Within DFT (r2SCAN), Rb₃TlBe₂F₈ (P3̄m1, no. 164) is found to have an electron density of states mass of 4.6 m_e, an effective density of conduction states at 300 K of 2.5e+20 per cm³, a distance to the next conduction band of 0.49 eV, a hole mass of 16 m_e, a hole density of states mass of 15 m_e and an effective density of valence states at 300 K of 1.4e+21 per cm³.
BaMgGe (P63/mmc) was studied in DFT (r2SCAN), where its electron density of states mass equals 0.87 m_e, its effective density of conduction states at 300 K equals 2e+19 per cm³, its distance to the next conduction band equals 0.02 eV, its hole mass equals 0.29 m_e, its hole density of states mass equals 0.48 m_e and its effective density of valence states at 300 K equals 8.2e+18 per cm³.
SeF (P1, no. 1) was studied in r2SCAN+rVV10, where its electron density of states mass equals 1.4 m_e, its effective density of conduction states at 300 K equals 4e+19 per cm³, its distance to the next conduction band equals 0.75 eV, its hole mass equals 1.5 m_e, its hole density of states mass equals 3.2 m_e and its effective density of valence states at 300 K equals 1.4e+20 per cm³.
GdYI6 (C2) was studied in r2SCAN+rVV10, where its electron density of states mass equals 28 m_e, its effective density of conduction states at 300 K equals 3.8e+21 per cm³, its distance to the next conduction band of its spin equals 0.02 eV, its distance to the conduction bottom of the other spin equals 0.30 eV, its hole mass equals 1.2 m_e and its hole mass within layers equals 2.5 m_e.
Within r2SCAN+U, Mg(VO)₂(PO₄)₂ (P2₁/c, no. 14) is found to have an electron density of states mass of 7.5 m_e, an effective density of conduction states at 300 K of 5.1e+20 per cm³, a distance to the next conduction band of its spin of 0.04 eV, a hole mass of 31 m_e, a hole density of states mass of 26 m_e and an effective density of valence states at 300 K of 3.3e+21 per cm³.
silver hexafluorogermanate (P2₁/c, no. 14) was studied in DFT (r2SCAN), where its electron density of states mass equals 0.53 m_e, its effective density of conduction states at 300 K equals 9.7e+18 per cm³, its distance to the next conduction band equals 2.45 eV, its hole mass equals 27 m_e, its hole density of states mass equals 17 m_e and its effective density of valence states at 300 K equals 1.8e+21 per cm³.
Rb₃Pm₂SmS₆ (C2/m, no. 12) was studied in r2SCAN+rVV10, where its electron density of states mass equals 1.4 m_e, its effective density of conduction states at 300 K equals 4e+19 per cm³, its distance to the next conduction band equals 0.38 eV, its hole mass equals 0.91 m_e, its hole density of states mass equals 1.8 m_e and its effective density of valence states at 300 K equals 6e+19 per cm³.
Sr6N3Br2F (P-3m1) was studied in DFT (r2SCAN), where its electron density of states mass equals 0.42 m_e, its effective density of conduction states at 300 K equals 6.9e+18 per cm³, its distance to the next conduction band equals 0.58 eV, its hole mass equals 15 m_e, its hole density of states mass equals 23 m_e and its effective density of valence states at 300 K equals 2.8e+21 per cm³.
C16H14CdN2O6 (C2/c) was studied in r2SCAN+rVV10, where its electron density of states mass equals 8.4 m_e, its effective density of conduction states at 300 K equals 6.1e+20 per cm³, its distance to the next conduction band equals 0.00 eV, its hole mass equals 2.3 m_e, its hole density of states mass equals 2.3 m_e and its effective density of valence states at 300 K equals 8.6e+19 per cm³.
Within DFT (r2SCAN), SrAg₂TeO₆ (P2₁/c, no. 14) is found to have an electron density of states mass of 6.0 m_e, an effective density of conduction states at 300 K of 3.6e+20 per cm³, a distance to the next conduction band of its spin of 0.00 eV, a hole mass of 2.1 m_e, a hole density of states mass of 7.6 m_e and an effective density of valence states at 300 K of 5.3e+20 per cm³.
Within r2SCAN+rVV10, ZnIn₂F₄ (P2₁/m, no. 11) is found to have an electron density of states mass of 1.2 m_e, an effective density of conduction states at 300 K of 3.3e+19 per cm³, a distance to the next conduction band of 0.30 eV, a hole mass of 0.30 m_e, a hole density of states mass of 0.37 m_e and an effective density of valence states at 300 K of 5.8e+18 per cm³.
Within r2SCAN+rVV10, Sr₂SnBiAs (P2₁/m, no. 11) is found to have an electron density of states mass of 0.22 m_e, an effective density of conduction states at 300 K of 2.6e+18 per cm³, a distance to the next conduction band of 0.87 eV, a hole mass of 1.1 m_e, a hole density of states mass of 1.2 m_e and an effective density of valence states at 300 K of 3.1e+19 per cm³.
Ba2UO5 (C2/c) was studied in DFT (r2SCAN), where its electron density of states mass equals 25 m_e, its effective density of conduction states at 300 K equals 3.2e+21 per cm³, its distance to the next conduction band equals 0.00 eV, its hole mass equals 4.6 m_e, its hole density of states mass equals 10 m_e and its effective density of valence states at 300 K equals 8.2e+20 per cm³.
Within DFT (r2SCAN), Sr₁₃Y₆F₄₃ (R3, no. 146) is found to have an electron density of states mass of 0.61 m_e, an effective density of conduction states at 300 K of 1.2e+19 per cm³, a distance to the next conduction band of its spin of 0.87 eV, a distance to the conduction bottom of the other spin of 0.70 eV, a hole mass of 21 m_e and a hole density of states mass of 6.1 m_e.
Bi₂Sn₃S₈ (C2/m, no. 12) was studied in r2SCAN+rVV10, where its electron density of states mass equals 1.1 m_e, its effective density of conduction states at 300 K equals 2.8e+19 per cm³, its distance to the next conduction band equals 0.41 eV, its hole mass equals 0.59 m_e, its hole density of states mass equals 1.0 m_e and its effective density of valence states at 300 K equals 2.6e+19 per cm³.
Within DFT (r2SCAN), CsMgInF₆ (Imma, no. 74) is found to have an electron density of states mass of 0.63 m_e, an effective density of conduction states at 300 K of 1.3e+19 per cm³, a distance to the next conduction band of 2.42 eV, a hole mass of 9.5 m_e, a hole density of states mass of 11 m_e and an effective density of valence states at 300 K of 9.7e+20 per cm³.